Calculated properties

r2SCAN predicts that tetragonal CaCu2O2 in I41/amd, #141 has a ΔHf of -1.54 eV atom⁻¹.